Computed values

Q: What does r²SCAN give for RhAu₂Zn₃ [P4/mmm]?
A: The bulk modulus is 149 GPa.

Q: What does r²SCAN give for ZrRh₅Ga₄ [P4/mmm]?
A: The bulk modulus is 204 GPa.

Q: What does r²SCAN give for NbVCo [Imma]?
A: The bulk modulus is 203 GPa.

Q: What does r²SCAN give for Ca₄Rh₇As₆ [Im3̄m]?
A: The bulk modulus is 122 GPa.

Q: What does r²SCAN give for MgV2Co3Sb3 [Cc]?
A: The bulk modulus is 144 GPa.

Q: What does r2SCAN+rVV10 give for Ba₅Sb₃ [P6₃/mcm]?
A: The bulk modulus is 29 GPa.

Q: What does r²SCAN give for Y₃Au₃Zn₈ [C2/m]?
A: The bulk modulus is 99 GPa.

Task: estimate the r²SCAN result for Hf₅In [P6̄2m].
Answer: bulk modulus 111 GPa